First-principles data

- SnSi5 [P3m1], +2.4% shear strain between [0001] and [11-20]: PET-MAD-S 1.6 (machine-learned potential) (remark: without LO-TO splitting) highest zone-center phonon frequency 493 cm-1